First-principles data

Within PBE0-D3(BJ)/SMD//B3LYP-D4 with 12 explicit outer waters, the dissociation of [BiF(H2O)7]²⁺ into [BiF(OH)(H2O)3]⁺, H⁺ and 3 H2O in water (remark: the same calculation in ωB97M-V/SMD missed its lab check; the method's mean absolute error on like measurements is 2.2 log units) is found to have a pKa at 25 °C of -1.3.

Within PBE0-D3(BJ)/SMD//B3LYP-D4 with 12 explicit outer waters, the ionization of [Zn(C4H4O6)(H2O)5] in water to its conjugate base [Zn(C4H4O6)(OH)(H2O)4]⁻ and H⁺ (ligand, in any protonation state: L-tartrate) (remark: the same calculation in ωB97M-V/SMD missed its lab check; the method's mean absolute error on like measurements is 2.2 log units) is found to have a pKa at 25 °C of 9.4.